DFT results

At the r2SCAN with HSE06 band edges level, interstitial S in SrSc2S4 (Pnma) (remark: further charges may be stable) shows a zero phonon line (hole capture at charge -2) of 1.84 eV, a relaxation energy (hole capture at charge -2) of 0.89 eV, a mean phonon energy (hole capture at charge -2) of 28 meV, a lower bound on the Huang Rhys factor (hole capture at charge -2) of 31.4, a classical barrier to nonradiative capture (hole capture at charge -2) of 0.25 eV and an emission peak if radiative (hole capture at charge -2) of 0.95 eV.
At the HSE06 level, a (1 1̄ 1)-oriented SrCo(CO₃)₂ surface (P1̄, no. 2) (top layer O, then O and SrCoC₂O₂, from the bulk band edges) shows an ionization energy of 6.39 eV.